At the MACE-MPA-0 (machine-learned potential) level, the (001) face of monoclinic strontium rhodium arsenide (SrRh2As2) (space group P21/c, no. 14) (16.7 Å thick layer) shows a surface energy σ of 0.7 J m-2. According to SCAN+rVV10, the (100) face of tetragonal zirconium nickel copper silicide (ZrNiCuSi2) (space group I-4m2, no. 119) (7.4 Å thick layer) has a WF of 4.5 eV.